Computed values

cubic Nb6NiCu [#200] / PBEsol (remark: without LO-TO splitting) / highest Γ-point phonon frequency: 258 cm-1
orthorhombic Hf2RuPdP2 [#40] / LAK / directionally averaged hole effective mass (harmonic mean): 0.390 m_e